Simulation summary

HISS + transition-state theory with r²SCAN prefactors predicts that interstitial H in amorphous In-W oxide (In:W = 14:1) (156-atom sample no. 4) (remark: a learned potential made the glass; the activation energy is too high, to judge by measurements on In-Ga-Zn oxides) has an activation energy for defect diffusion (charge +1, 100–400 °C) of 1.06 eV and a log₁₀(D₀ / cm² s⁻¹) for charge state +1, 100–400 °C of -2.4.